Crystal & Space group & System & Theory & Remark & Result & lab value \\
\hline
ordered Ge$_{0.25}$Sn$_{0.75}$S$_{1.5}$Te$_{0.5}$ & P3m1, #156 & - & vdW-DF-cx & - & calculated band gap 0.00 eV & - \\
CaZrSeO$_6$ & P312, #149 & biaxial ε$_∥$ = -1.6%, (11$\bar{2}$0) plane & DFT (PBEsol) & - & conduction-band effective mass 0.54 m_e & - \\
ZnTe & Pnma, #62 & - & DFT (r2SCAN) & - & lattice parameter along the a axis 8.933 Å; b-axis lattice constant 4.275 Å; lattice constant c 6.479 Å; ρ 5.180 g/cc; mean distance to the closest neighbouring atom 2.597 Å; shortest Te–neighbor distance in the first coordination shell 2.597 Å & ZnTe (zincblende, F-43m): density = 5.639 g/cm³ \\
ZnBi$_2$ & P$\bar{3}$m1, #164 & [1$\bar{1}$00], [0001] shear strain component = +1.8% & PET-OMat-S (machine-learned potential) & doubtful: it relaxed to a cell whose proportions differ from the given one's by over 8% & ΔE vs. the undeformed cell -0.419 meV per atom; shear stress σ$_s$ -0.078 GPa & - \\
MnBi2O6 & P-31m & - & DFT (r2SCAN) & not the ground state & ΔE$_f$ -1.14 eV per atom & - \\
TaRuPt$_4$ & F$\bar{4}$3m, #216 & - & DFT (PBEsol) & - & cell volume per atom 15.8 A^3/atom & - \\
Cs$_2$IrF$_6$ & Fm$\bar{3}$m, #225 & biaxial ε$_∥$ = +3%, (111) plane & TM & - & average DOS within approximately ±0.2 eV of the Fermi level 0.842 states/eV per atom; spin polarization near E$_F$ -98.37 %; largest atomic spin magnetic moment 0.715 Bohr magnetons & - \\
HgAl2Po4 & I-4 & +2% biaxial strain in the (001) plane & DFT (r2SCAN) & - & ΔE vs. the undeformed cell 2.591 meV per atom; mean in-plane stress σ$_∥$ (positive = tensile) 0.569 GPa & - \\
SrSnS$_3$ & Pm$\bar{3}$m, #221 & - & RPA@r2SCAN & - & ΔE$_f$ -1.05 eV per atom & - \\
Co4Cu3 & I4/mmm & on the lattice of Co4Pt3 & DFT (r2SCAN) & - & average DOS within approximately ±0.2 eV of the Fermi level 0.716 states/eV per atom; spin polarization near E$_F$ -61.40 %; isotropic shear modulus μ (Hill approximation) 46.31 GPa; Hill-averaged Young's modulus 117.0 GPa; C$_{11}$ 143.1 GPa; C$_{12}$ 34.55 GPa & - \\
VHf$_2$SeS$_5$ & Cm, #8 & - & hybrid DFT (HSE06) & - & total magnetic moment per atom 0.11 μB per atom & - \\
C12H16Cl2AuN4O8 & P-1 & - & SCAN+rVV10 & - & average DOS within approximately ±0.4 eV of the Fermi level 0.066 states/eV per atom & - \\